Calculated properties

Q: What does PBE give for the ZrCS(010) surface (space group C2/m, monoclinic) (7.2 Å thick layer)?
A: The average nearest-neighbor distance ⟨dNN⟩ is 1.931 Å, the z_max − z_min of the slab's atomic positions is 6.101 Å and the shortest nearest-neighbor distance is 1.302 Å.

Task: estimate the PBE+D3(BJ) result for a Cl atom occupying a S lattice site (site 3 of 3) in Hf2TiS3Se3 (space group P3m1, trigonal) (1 in every 12 substituted).
Answer: a 3.601 Å, lattice parameter c 17.58 Å, average distance from the dopant site to its 3 nearest neighbors 2.591 Å and atomic volume change ΔΩ/Ω0 0.672 %